DFT results

a free-standing (111) film of 10 cation layers cut from polar orthorhombic (Pca21) Hf0.5Zr0.5O2, polar axis c, Hf and Zr in alternate planes, bare by r2SCAN+rVV10 (remark: this method missed its lab check) -> interlayer relaxation between cation layers 1 and 2 relative to the bulk (numbered from the positive polar surface) 0.1 %, interlayer relaxation between cation layers 2 and 3 relative to the bulk (numbered from the positive polar surface) 0.5 %, interlayer relaxation between cation layers 3 and 4 relative to the bulk (numbered from the positive polar surface) 0.5 %, interlayer relaxation between cation layers 4 and 5 relative to the bulk (numbered from the positive polar surface) 0.5 %, interlayer relaxation between cation layers 5 and 6 relative to the bulk (numbered from the positive polar surface) 0.5 %, interlayer relaxation between cation layers 6 and 7 relative to the bulk (numbered from the positive polar surface) 0.5 %
bare monoclinic HfO2(-111), surface Hf atom (bonded to 5 O, and to O of the adsorbate; 1.1 Å below the adsorbate-free surface's top heavy atom) beside intact adsorbed EtCOOH, coverage 0.76 per nm² by r2SCAN+rVV10 (remark: at best metastable, as a reacted form is lower; a bond of the surface opens) -> shortest Hf-O bond distance 2.04 Å, largest bonded Hf–O distance 2.23 Å, d(Hf–O_ads) 2.03 Å
amorphous In-Ga oxide (In:Ga = 2:1), Ga atom (bonded to 5 O; 3.74 Å from the defect) at an O vacancy (charge +2; the missing O was bonded to 2 In and 2 Ga; nearest metals In at 2.1 Å, Ga at 2.2 Å, In at 2.2 Å, Ga at 2.5 Å and Ga at 3.7 Å) by HSE06 on r2SCAN geometries (remark: such values missed their lab check; a learned potential made the glass) -> ⁷¹Ga quadrupole coupling constant (C_Q) 11.6 MHz
the reaction CH3C(O)2CHC(CH3)O* + O* → CH3C(O)2CHC(CH2)O* + OH* on Ir(100) by rev-vdW-DF2 (remark: not checked against measurements) -> surface reaction energy ΔE, each adsorbate in its own cell -0.71 eV
hafnon (hafnium orthosilicate), substitutional Na impurity at the Si site (NaSi) by DD-RSH-CAM -> maximum stable charge state, q_max 3 e, lowest stable charge state -3 e
amorphous SiO2 with one OH group to six Si (modelled as Si36O75H6), one NO molecule, at one cell's lowest site, centred 3.09 Å from the nearest atom of the undisturbed glass, closest contact N to H 2.79 Å, at rest by r2SCAN+rVV10 (remark: the glass is a bond-switching model; the search can miss sites where the gas takes an electron or reacts) -> highest harmonic frequency from the guest-only partial Hessian 1980 1/cm, harmonic wavenumber ν̃ of the 2nd highest guest mode in a rigid glass matrix 130 1/cm, 3rd highest guest harmonic frequency in the frozen-host approximation 110 1/cm, 4th highest harmonic normal-mode frequency of the gas species with the glass network fixed 90 1/cm, 5th highest harmonic normal-mode frequency of the gas species with the glass network fixed 90 1/cm, 6th highest harmonic normal-mode frequency of the gas species with the glass network fixed 50 1/cm
HCOOH* dissociation into HCO* and OH* on Ru(0001) with 2.9 preadsorbed PF₃ per nm², cell cross-section 1.02 nm^2 by r2SCAN+rVV10//rev-vdW-DF2 (remark: the same calculation in rev-vdW-DF2 missed its lab check on clean surfaces' barriers) -> reaction barrier measured from the adsorbed reactant 0.38 eV, reverse activation barrier from the separately adsorbed products 0.90 eV, ΔE_a,app (covered − clean), with gas-phase reference states 0.03 eV
surface reaction CH₂C(CH₂)NCHCHN_ads → CH₂C(CH₂)N_ads + CHCHN_ads on NiAl(100), Al termination by harmonic transition-state theory on rev-vdW-DF2 (remark: this method missed its lab check on barriers) -> 200 °C forward rate constant, log10(k/s⁻¹) 1.1, 300 °C forward rate constant, log10(k/s⁻¹) 3.3, 400 °C forward rate constant, log10(k/s⁻¹) 4.9, log10 of the reverse rate constant in s⁻¹ at 300 °C, per site at unit coverages -11.0
3C-SiC in F-43m, vanadium (V, which isn't a vacancy) on Si's site, 3C polytype, charge -1, spin 1, about Td symmetry, nucleus: Si with 4 C at 1.85 to 1.90 Å, 3.09 Å from the atom with the most spin, mean of 12 alike by r2SCAN on HSE06 geometries (remark: the isotropic part lacks core polarization) -> ²⁹Si isotropic hyperfine coupling constant -17.1 MHz, anisotropic ²⁹Si hyperfine constant b (A∥ = a + 2b) -0.78 MHz
MoO₂I₂* + H* → MoO₂I* + HI* on Mo(111) by harmonic transition-state theory on optB88-vdW//rev-vdW-DF2 (remark: the same calculation in rev-vdW-DF2 missed its lab check on barriers; a bond is so stretched that an adsorbate may be little more than its pieces; no saddle, and the path may rise further) -> log10 k_fwd (s⁻¹ per site, unit coverages) at 200 °C -11.3, log10 k_fwd (s⁻¹ per site, unit coverages) at 300 °C -6.9, log10 k_fwd (s⁻¹ per site, unit coverages) at 400 °C -3.8
diamond-cubic germanium in No. 227, C–H complex (C(Ge)–Hᵢ), experimental lattice constants, 0 charge state, S = 1/2, approximate C_3v symmetry by PBEsol on HSE06 geometries -> total spin population on the C atoms 0.05 electrons, total spin population on the Ge atoms 0.84 electrons, total spin population on the H atoms 0.11 electrons
α-cristobalite SiO2(101) with 4.9 single silanols per nm², reaction O-Sn(NMe2)3* + H2S → O-Sn(NMe2)2(SH)* + HNMe2 (co-reactant's ligand exchange; following O-H* + Sn(NMe2)4 → O-Sn(NMe2)3* + HNMe2; the grafted Sn is bonded to one O of the surface), 1.63 nm² cell by transition-state theory on rev-vdW-DF2//r2SCAN+rVV10 (remark: r2SCAN+rVV10 missed its lab check on barriers) -> log₁₀ of the barrier-crossing rate constant (s⁻¹) from an intermediate at 300 °C 10.9, log₁₀ of the barrier-crossing rate constant (s⁻¹) from an intermediate at 400 °C 11.1